Computed values

Q: What does B2GP-PLYP-D3(BJ)//ωB97X-D3(BJ) give for dissociative electron attachment to gas-phase PbBr yielding Br⁻ and Pb (remark: not checked against measurements; an atom's spin-orbit lowering may be too small)?
A: The 0 K thermochemical limit for the reaction is -0.35 eV.

Task: estimate the r2SCAN+rVV10//rev-vdW-DF2 result for solid-phase Mo2Cl10 (molecular crystal, space group Pnma, 4 formula units per primitive cell) (remark: the same calculation in rev-vdW-DF2 missed its lab check on differences between like compounds; melting and decomposition are ignored; the crystal's vibrations may need more k-points; the crystal's electronic state is unsure).
Answer: common logarithm of the equilibrium vapor pressure in Pa at 25 °C -1.2, common logarithm of the equilibrium vapor pressure in Pa at 50 °C 0.0, common logarithm of the equilibrium vapor pressure in Pa at 100 °C 2.0, common logarithm of the equilibrium vapor pressure in Pa at 150 °C 3.5 and temperature for a sublimation pressure of 1 Torr 376 K

Q: What does r²SCAN give for an O atom (bonded to 3 Zn; to 4 Zn without the defect; 2.11 Å from the defect) at interstitial H (charge -1; as H on metal; nearest metals Ga at 1.5 Å, Zn at 2.2 Å, Zn at 2.3 Å, Zn at 2.9 Å and Zn at 3.4 Å) in Ga-Zn-O in the amorphous phase (Ga:Zn at. ratio 1:2) (remark: not checked against measurements; a learned potential made the glass; usually not the lowest form at this charge; without the cell's charged background, about 0.2 eV higher per unit of positive charge; with the core hole its sign may differ)?
A: The initial-state O 1s binding energy relative to the average for oxygen in the defect-free film is -0.92 eV and the ΔEB(O 1s, initial state) with respect to the same site in the defect-free cell is -1.02 eV.

Q: What does LAK on r2SCAN geometries give for SiGe (F-43m) with C on 0.926% of the Si sites (2.2×10²⁰ cm⁻³) (ordered alloy, periodic array of neutral dopants, at the undoped r2SCAN lattice, no spin-orbit coupling) (remark: not checked against measurements)?
A: The root-mean-square matrix element for electron scattering by dopants, multiplied by the cell volume, at wavevector transfer 0.38 Å⁻¹ and 0.00 eV from the band edge is 4 eV Å³.

Q: What does r2SCAN+rVV10//rev-vdW-DF2 give for dissociation of adsorbed H2 into 2 adsorbed H atoms on Co(0001) (remark: not checked against measurements)?
A: The reaction energy with each species adsorbed separately is -0.94 eV.

Task: estimate the HSE06 ΔSCF on r2SCAN geometries result for a Zn atom (neighbours O at 1.93, 1.94 and 2.12 Å; H at 1.64 Å; nearest metal Zn at 2.90 Å; 1.64 Å from the defect) at an O vacancy holding one H (charge +1; as H on metal; the missing O was bonded to 4 Zn; nearest metals Zn at 2.1 Å, Zn at 2.3 Å, Zn at 2.4 Å, Zn at 2.6 Å and Zn at 3.3 Å) in non-crystalline In–Ga–Zn oxide with [In]:[Ga]:[Zn] = 1:1:4 (remark: not checked against measurements; a learned potential made the glass; includes a lasting rearrangement of the glass; without the cell's charged background, about 0.2 eV higher per unit of positive charge).
Answer: Zn 2p XPS binding energy shift vs. the mean over Zn atoms in the defect-free film 0.37 eV

Task: estimate the HSE result for hydrogen interstitial defect in amorphous In-Ga-Zn oxide of metal composition In:Ga:Zn = 1:2:1 (171-atom sample no. 4, Fermi level at the conduction band minimum, against ½H2) (remark: a learned potential made the glass; not checked against measurements; includes a lasting rearrangement of the glass).
Answer: ΔEf of OH adjacent to two trapped electrons at its lowest-energy site (q = -1) 0.45 eV

Q: What does DD-PBE0 on HSE06 geometries give for an antimony-on-aluminum substitution in α-aluminum(III) oxide (R-3c) (charge -1, spin 1/2, about C3 symmetry, nucleus: Al with 6 O at 1.85 to 2.00 Å, 4.63 Å from the atom with the most spin, mean of 3 alike)?
A: The quadrupole coupling constant CQ(²⁷Al) is 2.71 MHz and the net unpaired spin inside the atomic Voronoi polyhedron is 0.002 electrons.

Task: estimate the r2SCAN+rVV10//rev-vdW-DF2 result for the reaction Ru(EtCp)(dmpd)* + H* → Ru(dmpd)* + EtCpH* on Ru(0001) (EtCpH: 1-ethylcyclopentadiene, dmpd: 2,4-dimethylpentadienyl) (remark: this method puts whole depositions too far uphill; an adsorbed state has a lower form, perhaps behind a barrier).
Answer: reaction energy with each species adsorbed separately -1.93 eV

Task: estimate the PBEsol ΔSCF on r2SCAN+rVV10 geometries result for a C atom (bonded to H, N and 2 C; one of 2 alike) of intact adsorbed SiH3(NiPr2) on Mo(110), with half a layer of O in threefold hollows (2×1) (coverage 0.89 per nm²) (remark: not checked against measurements; at best metastable, as a reacted form is lower; the hole is probably overscreened in this small cell).
Answer: core-level C 1s binding-energy shift (relative to C bonded to H, N and 2 C in gaseous SiH3(NiPr2), after adding the adsorbate-free surface's work function) -0.16 eV

Q: What does optB88-vdW//r2SCAN+rVV10 give for the reaction [C2H5S]* + Hf(NMe2)4 → NMe2* + [C2H5S]Hf(NMe2)3 (Hf(NMe2)4 = tetrakis(dimethylamido)hafnium) at a full inhibitor layer of ethanethiol (bound by EtSH + OH* → C2H5S* + H2O; 3.3 per nm²), less one molecule per cell, on amorphous HfO2 with 6.7 OH per nm² (1.19 nm² cell) (remark: not checked against measurements; one patch of a glass that a learned potential made; the separated products may be too high)?
A: The reaction energy to the fully separated products, referenced to the separated reactants is 0.30 eV.

Task: estimate the rev-vdW-DF2//r2SCAN+rVV10 result for the reaction H(g) + Cl* → HCl(g) (abstraction by a radical) at a surface Ge atom on Cl-covered Ge(001)-2×1 (2.56 nm² cell) (remark: not checked against measurements).
Answer: E_ads before reaction (negative = bound) -0.07 eV, reaction energy with both reactants and products at infinite separation -1.12 eV, reaction energy from separated reactants to adsorbed products, before desorption -1.38 eV and ΔE_des of the gaseous product 0.26 eV

Q: What does optB88-vdW//rev-vdW-DF2 give for the reaction RhCp(CO)2* → Rh(cyclo[CCHCHCHCH])(CO)2* + H* on Rh(111) precovered with 5.7 CO per nm² (1.57 nm² cell) (remark: the same calculation in rev-vdW-DF2 missed its lab check on clean surfaces' barriers; the barrier may be too high, as the path starts above the reactants' lowest state; the clean surface's value is doubtful; the clean surface's cell may differ in width)?
A: The ETS(covered) − ETS(clean), both relative to the gas phase is -0.03 eV.

Q: What does r²SCAN give for an O atom (bonded to 1 In and 2 Ga; 3.15 Å from the defect) at an O vacancy (charge 0; the missing O was bonded to 2 Ga and 1 Zn; nearest metals Ga at 1.6 Å, Ga at 1.6 Å, Zn at 2.0 Å, Zn at 3.8 Å and In at 3.8 Å) in amorphous InGaZnO4 (remark: not checked against measurements; a learned potential made the glass; with the core hole its sign may differ)?
A: The initial-state O 1s binding energy relative to the average for oxygen in the defect-free film is 0.45 eV and the ΔEB(O 1s, initial state) with respect to the same site in the defect-free cell is 0.10 eV.

Task: estimate the r2SCAN+rVV10 result for t-ZrO2:Ca (P42/nmc) with 3.12% Ca on the cation sublattice and 1.56% charge-compensating V_O on the O sublattice (clamped to the polar phase's (001) plane at -3% biaxial strain, in its own lowest orientation, one quasi-random Zr31CaO63 cell) (remark: this method missed its lab check).
Answer: direction-averaged clamped-strain static permittivity 36.9, static ε33^S/ε0 (axis 3 along both the film normal and the fourfold axis) 19.0, minimum principal static dielectric constant (clamped, constant strain) 19.0, intermediate principal low-frequency dielectric constant at constant strain, ionic plus electronic 41.2 and largest principal static dielectric constant at fixed strain 50.5

Task: estimate the B3LYP-D4/C-PCM result for the transition state in the aqueous cleavage of the Si-H bond of SiH2(GeH3)-H (a cluster model of SiGe) by water (3 further explicit waters, in pure water, direct path with no adduct; at this point: Si-O forms, Si-H breaks and 4 H transfers).
Answer: d(Si–H) for the bond to the leaving group 1.656 Å, imag. freq. (abs. value) 402 cm⁻¹, interatomic distance r(Si-O) for the developing bond 1.816 Å and angle between the forming bond and the leaving-group bond 173 °

Q: What does HSE06+D3(BJ) give for the O-centered Al₂O dangling bond near the monolayer MoS2–amorphous Al2O3 interface after H addition (1.8 Å into the amorphous Al2O3 from interface 1) (remark: one site in one model)?
A: The net spin magnetic moment in charge state 0 is 0.00 μB.

Task: estimate the r²SCAN result for vacancy-mediated migration of tungsten in hexagonal niobium(III) nitride (P-6m2) (on Nb's site, paired with a vacancy of Nb).
Answer: net atomic charge of W from Bader analysis, lowest-energy state 1.46 e, magnetic moment of W in the lowest-energy state 0.0 μB, relaxation volume Ω_rel of the lowest-energy state -6.3 Å^3 and shortest W-N distance in the lowest-energy state 2.12 Å

Task: estimate the LAK ΔSCF on r2SCAN geometries result for an O atom (neighbours Ga at 1.82 Å (which has 4 O), Ga at 1.87 Å (4 O), Zn at 2.01 Å (4 O); 2.41 Å from the defect) at interstitial H (charge -1; as H on metal; nearest metals Ga at 1.7 Å, Zn at 1.8 Å, Ga at 2.2 Å, Ga at 2.6 Å and In at 3.5 Å) in non-crystalline In–Ga–Zn oxide with [In]:[Ga]:[Zn] = 1:3:6 (remark: not checked against measurements; a learned potential made the glass; usually not the lowest form at this charge; without the cell's charged background, about 0.2 eV higher per unit of positive charge).
Answer: O 1s XPS binding energy shift vs. the mean over O atoms in the defect-free film 0.15 eV

Q: What does rev-vdW-DF2 give for the elementary step Si3H8* → SiH3SiH2SiH2* + H* on the Si termination of tetragonal MoSi2(112) at 12.1 nm⁻² O precoverage (1.24 nm² cell) (remark: this method missed its lab check on clean surfaces' barriers; the surface itself rearranges; the layer has a lower arrangement that the search missed; may include a further rebuilding of the surface; the saddle is mainly another motion than the bond's breaking)?
A: The barrier height from the adsorbed reactant to the transition state is 0.75 eV and the ETS − E(separately adsorbed products) is 0.99 eV.

Task: estimate the r²SCAN result for PtAl2 (Fm-3m) (fluorite-type structure, in shear on (001) along [100], other stresses relaxed) (remark: past the first instability in r2SCAN).
Answer: normal strain εn across the shear plane at γ = 9.6% -1.4 %, normal strain εn across the shear plane at γ = 10.5% -1.7 % and normal strain εn across the shear plane at γ = 14% -4.1 %

Q: What does ωB97M-V//PBE0-D3(BJ) give for the gas-phase reaction NI3 → NI2 + I (remark: not checked against measurements)?
A: The bond dissociation enthalpy (BDE) at 298 K is 89.8 kJ/mol, the free energy change ΔG for the reaction at 298 K, 1 bar is 49 kJ/mol, the free energy change ΔG for the reaction at 500 K, 1 bar is 21 kJ/mol and the free energy change ΔG for the reaction at 700 K, 1 bar is -7 kJ/mol.

Q: What does r2SCAN + T-matrix and Boltzmann transport give for an arsenic-on-gallium substitution in wurtzite gallium mononitride (P63mc) (neutral, 1e20 defects/cm³, averaged over directions) (remark: this method missed its lab check)?
A: The LTC at room temperature with a 20 nm boundary MFP is 16.1 W m⁻¹ K⁻¹, the LTC at room temperature with a 100 nm boundary MFP is 34.5 W m⁻¹ K⁻¹ and the LTC at room temperature with a 1000 nm boundary MFP is 63.6 W m⁻¹ K⁻¹.

Q: What does LAK on r2SCAN geometries give for a Ga atom (bonded to 4 O; 2.69 Å from the defect) at interstitial H (charge -1; as H on metal; nearest metals In at 1.8 Å, Ga at 2.7 Å, In at 2.9 Å, Ga at 3.3 Å and Ga at 3.7 Å) in non-crystalline In–Ga–Zn oxide with [In]:[Ga]:[Zn] = 2:2:1 (remark: such values missed their lab check; a learned potential made the glass; usually not the lowest form at this charge; includes a lasting rearrangement of the glass)?
A: The gallium-71 quadrupolar coupling C_Q is 16.1 MHz.

Task: estimate the HSE06 on r2SCAN geometries result for a Ga atom (bonded to 4 O; 2.72 Å from the defect) at an O vacancy (charge +2; the missing O was bonded to 2 In, 1 Ga and 1 Zn; nearest metals Zn at 2.1 Å, In at 2.5 Å, In at 2.5 Å, Ga at 2.7 Å and In at 3.5 Å) in non-crystalline In–Ga–Zn oxide with [In]:[Ga]:[Zn] = 3:1:1 (remark: such values missed their lab check; a learned potential made the glass; includes a lasting rearrangement of the glass).
Answer: gallium-71 quadrupolar coupling C_Q 22.9 MHz

Task: estimate the B2GP-PLYP-D3(BJ)//ωB97X-D3(BJ) result for gaseous EtCp (name: ethylcyclopentadienyl radical) (remark: a ground state's spin is unsure).
Answer: IE_ad 7.81 eV

Task: estimate the transition-state theory on r2SCAN+rVV10 result for the reaction O-H* + Ru(EtCp)(dmpd) → O-Ru(EtCp)* + Hdmpd (Ru(EtCp)(dmpd) = (2,4-dimethylpentadienyl)(ethylcyclopentadienyl)ruthenium) on Cu2O(100) with a bridging OH density of 5.6 nm⁻², as a model of the native oxide on Cu (1.43 nm² cell, gas at 10 Pa) (remark: this method missed its lab check on sticking probabilities; the saddle may be that of another motion).
Answer: log10 of the back-reaction rate constant in s⁻¹ at 250 °C 7.7 and decadic logarithm of the reaction probability per incident molecule at 250 °C -6.4

Q: What does ωB97X-D3(BJ) give for gaseous Mg(OH)(OtBu) (name: (tert-butoxo)(hydroxo)magnesium)?
A: The Hirshfeld charge on Mg is 0.78 e, the OH group charge (Hirshfeld) is -0.39 e and the sum of Hirshfeld atomic charges over the tert-butoxido ligand is -0.39 e.

Q: What does CCSD(T)//ωB97X-D3(BJ) give for cleavage of the LaCl(NCO)–Cl bond in gas-phase LaCl2(NCO) (remark: not checked against measurements)?
A: The 0 K bond dissociation energy is 5.29 eV.

Task: estimate the r2SCAN+rVV10 result for the reaction Si-C + HF → Si-F + H-C of one molecule with one Si-C bond in amorphous silicon oxycarbide with 9% C and no H (modelled as Si42C10O64) (at the bond with the lowest transition state found) (remark: barely checked against measurements; the glass is a bond-switching model; probably about 0.2 eV too low, to judge by coupled cluster on molecules).
Answer: Ea (from the molecule's lowest state next to the bond) 1.29 eV

Q: What does rev-vdW-DF2 give for the reaction AlCl2F* → AlClF* + Cl* on Al/Rh-terminated RhAl(110) (remark: this method puts whole depositions too far uphill)?
A: The reaction energy with each species adsorbed separately is -0.12 eV.

Task: estimate the detailed balance with unit sticking on r2SCAN+rVV10//rev-vdW-DF2 result for NH3/TiN(100) with mixed N/Ti termination (remark: the same calculation in rev-vdW-DF2 missed its lab check on binding energies).
Answer: log10(k_des/s⁻¹) at 200 °C 6.2, log10(k_des/s⁻¹) at 300 °C 7.7 and log10(k_des/s⁻¹) at 400 °C 8.8